Q: What does r2SCAN meta-GGA give for PbSiGe2 (space group Amm2, No. 38)?
A: The lattice constant a is 4.143 Å, the lattice constant b is 8.413 Å, the lattice constant c is 11.98 Å, the density is 6.051 g/cm³, the mean distance to the nearest neighbour is 2.491 Å and the mean distance from Ge to its 4 nearest neighbours is 2.541 Å.

Task: estimate the DFT (PBEsol) result for Hf2ZrCo9 (space group C2/m, No. 12).
Answer: lattice constant a 8.205 Å, lattice constant b 4.737 Å and lattice constant c 8.254 Å

Task: estimate the DFT (PBEsol) result for the point defect As_{Ti} in TiAu2 (space group I4/mmm, No. 139) (substituted fraction x = 1/9).
Answer: lattice constant a 3.428 Å, lattice constant c 8.466 Å, mean distance from the doped site to its 10 nearest neighbours 2.831 Å and change in volume per atom 0.835 %

Task: estimate the HSE06 hybrid DFT result for ordered Ba2NBr0.5I0.5 (space group C2/m, No. 12).
Answer: lattice constant a 4.163 Å, lattice constant c 48.65 Å, density 5.350 g/cm³, mean distance to the nearest neighbour 2.989 Å and mean distance from Br to its 6 nearest neighbours 3.458 Å

Q: What does DFT (PBEsol) give for L10 NiPt (space group P4/mmm)?
A: The lattice constant a is 2.682 Å and the lattice constant c is 3.567 Å.

Q: What does r2SCAN meta-GGA give for Cd substituting for Al in Nb4AlC2 (space group Cmcm) (1 in 4)?
A: The lattice constant a is 3.298 Å, the lattice constant b is 10.68 Å, the lattice constant c is 11.31 Å, the mean distance from the doped site to its 6 nearest neighbours is 2.739 Å and the change in volume per atom is 1.357 %.

Task: estimate the r2SCAN meta-GGA result for YSc2Pd4Zn (space group R-3m, No. 166).
Answer: lattice constant a 4.593 Å and lattice constant c 23.63 Å

Task: estimate the r2SCAN meta-GGA result for Fr2Se3 (space group Cc).
Answer: lattice constant a 8.134 Å, lattice constant b 11.91 Å and lattice constant c 8.500 Å